DFT results

As<sub>2</sub>Mo (C2/m), (100) surface, 15.8 Å film by PBE (remark: doubtful: it includes the strain energy of another functional's geometry) → E<sub>surf</sub> 1.07 J m⁻²
beta-tin Si (I4<sub>1</sub>/amd) by revPBE → DOS within ~0.2 eV of E<sub>F</sub> 0.351 states/eV per atom, mean magnitude of the group velocity on the Fermi surface 12.58 10⁵ m/s
CGe<sub>2</sub>Si<sub>3</sub> (Imm2), (100) surface, 7.3 Å film by PET-MAD-S 1.6 (machine-learned potential) → E<sub>surf</sub> 1.20 J m⁻²
rock-salt MnO (Fm-3m), (001) surface, 6.5 Å film by PBEsol (remark: not the ground state) → electron work function 3.18 eV